Formula & Symmetry & System & Functional & Result \\
\hline
AlCo$_2$U$_2$ & P4/mbm, tetragonal & Co-site Mn, 1/12 substitution & PBEsol & D(E) averaged from about 0.4 eV below to about 0.4 eV above E$_F$ 1.844 states/eV per atom \\
ZrTi3N & Pm-3m & - & r²SCAN & D(E) averaged from about 0.4 eV below to about 0.4 eV above E$_F$ 0.947 states/eV per atom \\
TiPtAl5 & P4/mmm & - & SCAN & D(E) averaged from about 0.4 eV below to about 0.4 eV above E$_F$ 0.452 states/eV per atom \\
Ge$_{11}$Sn & R3, rhombohedral & Sn-site Sb, 1/4 substitution & GFN1-xTB (tight binding) & D(E) averaged from about 0.4 eV below to about 0.4 eV above E$_F$ 0.184 states/eV per atom \\
PdZrMoSe6 & Cm & neutral Pd interstitial, 27-atom cell & r²SCAN & D(E) averaged from about 0.4 eV below to about 0.4 eV above E$_F$ 0.320 states/eV per atom \\
BN$_4$Zr$_5$ & I4/m, tetragonal & - & SCAN+rVV10 & D(E) averaged from about 0.4 eV below to about 0.4 eV above E$_F$ 0.269 states/eV per atom \\
GeSi$_3$W$_2$ & P2$_1$/m, monoclinic & Ge-site Sb, 1/4 substitution & HSE06 & D(E) averaged from about 0.4 eV below to about 0.4 eV above E$_F$ 0.147 states/eV per atom \\
Al$_3$CoRu$_2$ & P4/nmm, tetragonal & neutral Ru antisite on the Al site (8-fold site), 24-atom simulation cell & LDA & D(E) averaged from about 0.4 eV below to about 0.4 eV above E$_F$ 0.674 states/eV per atom; spin polarisation near the Fermi level -0.23 %; largest local spin magnetic moment μ$_{spin}$ 0.547 μB \\
CaCuLaPd & F$\bar{4}$3m, cubic & La-site Ba, 1/8 substitution & r²SCAN+SOC & D(E) averaged from about 0.4 eV below to about 0.4 eV above E$_F$ 0.609 states/eV per atom \\
ZrAuGaSn & Pmmm & neutral Au vacancy, 32-atom cell & HSE06 & D(E) averaged from about 0.4 eV below to about 0.4 eV above E$_F$ 0.365 states/eV per atom \\
Al$_3$Pd$_4$Ti & R$\bar{3}$m, rhombohedral & Al-site Zn (site 1 of 2), 1/12 substitution & mBEEF & D(E) averaged from about 0.4 eV below to about 0.4 eV above E$_F$ 0.465 states/eV per atom \\
Ge$_4$PdRh$_3$Sr$_2$ & P$\bar{4}$m2, tetragonal & neutral Ge interstitial, 30-atom simulation cell & PBEsol & D(E) averaged from about 0.4 eV below to about 0.4 eV above E$_F$ 0.519 states/eV per atom \\